First-principles data

We ran r2SCAN+rVV10 on PbSnSSe in SnS-type monolayer form, Sn and Se up, Pb and S down (in a form with no polar shift, on the polar form's lattice) (remark: not checked against measurements) and found that its energy relative to the polar form is 5.52 meV per 4-atom cell.